Fe4RbSb12 in Im-3 | r2SCAN | ρ 7.35 g cm⁻³ | energy above the lowest-energy combination of other phases 55 meV atom⁻¹ | cohesive energy of the solid 2.96 eV atom⁻¹ | N(E_F) 0.36 per eV per atom
Co2RhSb3 in P-6m2 | r2SCAN+rVV10 | magnetization M 0.00 Bohr magnetons per atom
P2PtS6 in C2/m | rev-vdW-DF2 | cell volume per atom 24.0 Å^3/atom
IrSbScTe5 in P21/m | r2SCAN | cell volume per atom 29.5 Å^3/atom
BHfO5Rh in P21/c | r2SCAN | calculated E_gap 0.88 eV
LaMoN3(001) in P4mm | r2SCAN | surface energy σ 1.36 J/m2
FeMgMoO4 in Imm2 | HSE06 | magnetization M 0.00 Bohr magnetons per atom
LiMgSc5V2N8 in P2/m | r2SCAN | modulus of elasticity in shear 147 GPa | tensile modulus 352 GPa
Hf3S5 in C2/m | r2SCAN+rVV10 | cell volume per atom 20.5 Å^3/atom
N5NbTi2VZr in R3m | r2SCAN | magnetization M 0.00 Bohr magnetons per atom
ScNbN2 in P63/mmc, no spin | r2SCAN | modulus of elasticity in shear 203 GPa | tensile modulus 491 GPa
As6Co4Ga6IrMnO18Sr12 in C222 | r2SCAN | ρ 6.16 g cm⁻³ | energy above the lowest-energy combination of other phases 31 meV atom⁻¹ | cohesive energy of the solid 4.90 eV atom⁻¹ | N(E_F) 0.18 per eV per atom
As2LaNi2(001) in I4/mmm, NSP calculation | r2SCAN | workfunction 2.15 eV
MnCr2VTe6 in P-31m | r2SCAN | magnetization M 1.21 Bohr magnetons per atom
MnAlB3O7 in C2/m | r2SCAN+U | ρ 3.79 g cm⁻³ | energy above the lowest-energy combination of other phases 53 meV atom⁻¹
Al2GaMoTe6 in P1 | r2SCAN+rVV10 | calculated E_gap 0.00 eV